Computed values

With HSE06 ΔSCF on r2SCAN geometries, we obtain for Sn on Hf's site next to interstitial Li in monoclinic HfO2 (P21/c) (charge -1, atom: Li with 4 O at 1.83 to 1.98 Å, 4 Hf at 2.49 to 2.84 Å and 1 Sn at 2.65 Å, part of the defect) (remark: such values missed their lab check, which had only other elements) a Li 1s core-level shift with respect to Li_Hf in the -3 charge state of 0.37 eV.